Simulation summary

Compound	Symmetry	Case	Theory	Remark	²⁹Si isotropic hf coupling (Axx + Ayy + Azz)/3 [MHz]	b(²⁹Si) (A∥ = a + 2b) [MHz]
beta-Si3N4	P63/m	vanadium (V, which isn't a vacancy) on Si's site, charge 0, spin 1/2, about Cs symmetry, nucleus: Si with 4 N at 1.72 to 1.74 Å, 3.05 Å from the atom with the most spin, mean of 2 alike	DD-PBE0 on HSE06 geometries	the isotropic part lacks core polarization	-20.0	-1.18